Calculated properties

compound & case & method & remark & charge state at the electrode's Fermi level [e] & number of Bader electrons that the electrode gains from the defect & length of the N atom's shortest bond, to Hf [Å] & Bader charge of the N atom [e] \\
\hline
N on O's site in a stack of monoclinic HfO2(010) between TiN(001) electrodes & 10.0 Å from the electrode's outer plane at interface 1, in the monoclinic HfO2, at a site bonded to 3 Hf, 9.4×10¹³ per cm² & HSE06 & one site in one model & -1 & -0.47 & 1.97 & -1.70 \\